First-principles data

Crystal; Space group; Method; Heat of formation [eV per atom]
GaHf4O8; F-43m, no. 216; PBEsol; -2.85